The recoil ejection of Si(CH3)2 from the surface of amorphous SiO2 with 4.1 Si-CH3 per nm² (kick along the outward normal to the group Si(CH3)2 as a whole, which has 2 Si-O bonds to the surface and whose Si lies 2.64 Å below the highest atom, 1.45 nm² cell at 0 K) was studied in r2SCAN (remark: a learned potential made the glass), where its mean length of its Si-O bonds to the surface (before the kick) equals 1.65 Å, its mean Si-C bond length within the group (before the kick) equals 1.85 Å, its mean C-H bond length within the group (before the kick) equals 1.09 Å, its total Bader charge of the group before recoil equals 1.64 e, its pre-kick Bader charge of the kicked Si equals 3.00 e and its mean Bader charge on the bonded O neighbors before the kick equals -1.62 e.
the gas-phase reaction BiH3 + H2O → BiH2(OH) + H2 was studied in PBE0-D3(BJ), where its modulus of the imaginary harmonic frequency of the transition structure equals 1354 1/cm, its length of the O-H bond being cleaved at the first-order saddle point equals 1.178 Å, its length of the Bi-H bond being cleaved at the first-order saddle point equals 2.258 Å, its forming H-H bond length in the transition state equals 1.063 Å and its transition-state Bi-O bond length (bond being formed) equals 2.278 Å.
Within r²SCAN+rVV10, polar orthorhombic (Pca21) Hf0.5Zr0.5O2 with Sc on 6.25% of the cation sites and compensating vacancies on 1.56% of the O sites ((001) film at -3% biaxial strain, one quasi-random Hf15Zr15Sc2O63 cell) (remark: not checked against measurements) is found to have a lattice parameter a of 5.084 Å, a lattice parameter b of 4.889 Å and a c lattice parameter of 5.179 Å.
Within r2SCAN, an O atom (bonded to 1 In, 1 Ga and 1 Zn; 3.68 Å from the defect) at an O vacancy (charge +2; the missing O was bonded to 2 In and 2 Zn; nearest metals Zn at 2.3 Å, In at 2.5 Å, Zn at 2.6 Å, In at 3.1 Å and In at 3.3 Å) in a-In–Ga–Zn–O with cation ratio In:Ga:Zn = 4:2:3 (remark: such values missed their lab check; a learned potential made the glass) is found to have a C_Q (e²qQ/h) of ¹⁷O of 4.90 MHz and an EFG asymmetry parameter η of 0.80.
Within RPBE//rev-vdW-DF2, the reaction Mo(PhMe)2(g) + 6 CH3CH2OH(g) → Mo(s) + 6 CH3CHO(g) + 7 C2H4(g) (remark: this method missed its lab check, putting depositions too far uphill) is found to have a ΔE_rxn (electronic) of 4.41 eV, a Δ_rG at 200 °C, p_i = 1 bar for every gas of -1.57 eV, a Δ_rG at 300 °C, p_i = 1 bar for every gas of -2.63 eV and a Δ_rG at 400 °C, p_i = 1 bar for every gas of -3.69 eV.
Within r²SCAN ΔSCF, an O atom (neighbours Ga at 1.84 Å (which has 4 O), Ga at 1.96 Å (3 O), Zn at 2.08 Å (4 O), Zn at 2.14 Å (5 O); 3.02 Å from the defect) at an O vacancy holding two H (charge 0; as two H on metals; the missing O was bonded to 1 Ga and 3 Zn; nearest metals Zn at 2.0 Å, Zn at 2.1 Å, Ga at 2.6 Å, Zn at 2.8 Å and Zn at 3.3 Å) in a-In–Ga–Zn–O with cation ratio In:Ga:Zn = 1:3:6 (remark: not checked against measurements; a learned potential made the glass) is found to have an O 1s core-level shift (CLS) from the mean O binding energy in the pristine film of 0.64 eV.
A Cr-on-Ga substitution in gallium nitride (GaN) (net spin 3 μB at charge 0 and 4 μB at charge -1) was studied in HSE06 (remark: from an extrapolated curve; such barriers missed their lab check, and real ones can be far lower), where its ΔE_b for hole capture, q = -1 (classical, from potential energy curves along the configuration coordinate) equals 1.69 eV.
Within scalar-relativistic r²SCAN, a single gas-phase pair of neutral Ge and Os atoms (lowest electronic state found) is found to have a highest occupied orbital eigenvalue ε_H at 0.35 Å of -2.63 eV, a highest occupied orbital eigenvalue ε_H at 0.4 Å of -2.94 eV, a highest occupied orbital eigenvalue ε_H at 0.45 Å of -3.11 eV, a highest occupied orbital eigenvalue ε_H at 0.5 Å of -3.68 eV, a highest occupied orbital eigenvalue ε_H at 0.6 Å of -4.94 eV and a highest occupied orbital eigenvalue ε_H at 0.7 Å of -4.91 eV.